Calculated properties

Mg2Zn5O7 (Imm2, orthorhombic), Imm2 site ordering, fraction of unlike pairs = 48% by rigid-ion Morse (force field) => E − E(Imm2 order, 29% unlike pairs) -0.348 meV per atom